DFT results

Within SevenNet-0 (machine-learned potential), SnWO5 (Pm) (-1.2% uniaxial strain along [100]) is found to have an atomic volume of 14.1 A^3/atom.
CoNi3Si8 (Cmmm) (+4.5% uniaxial strain along [010]) was studied in PBEsol, where its D(E) averaged from about 0.4 eV below to about 0.4 eV above EF equals 0.220 states/eV per atom, its total energy per atom referenced to zero strain equals 9.256 meV atom⁻¹ and its uniaxial stress (+ tensile, − compressive) equals 4.819 GPa.
Within PBEsol, Ga5P2As2Sb (Cm) is found to have an atomic volume of 22.6 A^3/atom.
Within LDA, In3GaTe4 (I422) (+2.25% biaxial strain in the (001) plane) is found to have a lattice parameter along the a axis of 8.269 Å, a cell length c of 6.854 Å, a density of 6.552 g/cm³, an average distance from each atom to its closest neighbor of 2.963 Å, a minimum first-shell coordination distance d_min of Te of 2.808 Å and a d_max from Te to its first coordination shell of 2.808 Å.
PbHgSeTe (P63mc) was studied in HSE06, where its calculated direct band gap equals 1.031 eV.
Within LDA, SiSn (P63mc) (+0.5% biaxial strain in the (0001) plane) is found to have an atomic volume of 26.4 A^3/atom.
Cr3MnS4 (P2/m) was studied in PET-OMat-S (machine-learned potential) (remark: not the ground state), where its lowest zone-center optical phonon frequency (negative if imaginary) equals 90.35 cm⁻¹.
HfWO5 (I4mm) (at 5 GPa) was studied in HSE06@PBE, where its calculated direct band gap equals 3.361 eV.
Within PBEsol, GeSi7 (Cm) (+3.6% biaxial strain in the (001) plane) is found to have an atomic volume of 21.4 A^3/atom.
ReTiMo2Te8 (Pmm2) was studied in optB86b-vdW, where its calculated bandgap energy equals 0.00 eV.
InAlP2 (P-4m2) (+1% uniaxial strain along [001]) was studied in r2SCAN, where its total energy per atom referenced to zero strain equals 0.544 meV atom⁻¹ and its uniaxial stress (+ tensile, − compressive) equals 0.755 GPa.
cubic ZrO2 (Fm-3m) was studied in LDA, where its harmonic mean of the directional hole effective masses equals 0.701 m0.
Within MACE-MPA-0 (machine-learned potential), NbVO4 (Cmmm) (+1.5% biaxial strain in the (001) plane) (remark: not the ground state) is found to have an atomic volume of 11.9 A^3/atom.
Within MACE-MPA-0 (machine-learned potential), Ga3AlN2P2 (Cmm2) is found to have an enthalpy of formation of -0.39 eV atom⁻¹.
Al2InGaSe6 (R3) was studied in HSE06@PBE, where its calculated bandgap energy equals 1.13 eV.
PtNiGa2 (P4/mmm) (+2.4% biaxial strain in the (001) plane) was studied in PBEsol, where its lattice strain Δd/d0 of the (001) planes equals -3.779 %.
Within r2SCAN, PbAl2ZrO6 (I-42m) (at 5 GPa) is found to have an atomic volume of 10.1 A^3/atom.
WO3 (P-42_1m) was studied in PBE, where its density equals 6.707 g/cm³, its average distance from each atom to its closest neighbor equals 1.809 Å, its lattice parameter along the a axis equals 7.647 Å, its cell length c equals 3.926 Å and its shortest distance between tungsten and a neighbouring atom equals 1.787 Å. Experiment gives WO3 (monoclinic, P21/c) a density of 7.2 g/cm³.
Li2H2OS (Pm) was studied in PBE (remark: doubtful: it includes the strain energy of another functional's geometry), where its enthalpy of formation equals -1.11 eV atom⁻¹.
VPtS4 (P2/m) was studied in LDA (VWN), where its D(E) averaged from about 0.2 eV below to about 0.2 eV above EF equals 0.437 states/eV per atom, its near-EF spin polarization equals 71.54 % and its largest atomic spin magnetic moment equals 1.002 Bohr magnetons.
Si6C5Ge (Cm) was studied in PBEsol, where its D(E) averaged from about 0.4 eV below to about 0.4 eV above EF equals 0.089 states/eV per atom.
TaNbCo4 (P-3m1) (-1% biaxial strain in the (0001) plane) was studied in PBE, where its atomic volume equals 12.5 A^3/atom.
Within r2SCAN, Ru3Ge (Pm-3m) is found to have a D(E) averaged from about 0.2 eV below to about 0.2 eV above EF of 1.679 states/eV per atom and an avg. Fermi velocity vF of 2.621 10⁵ m/s.
Within LDA, NbW3S4Se4 (Pm) (remark: doubtful) is found to have a D(E) averaged from about 0.4 eV below to about 0.4 eV above EF of 0.239 states/eV per atom.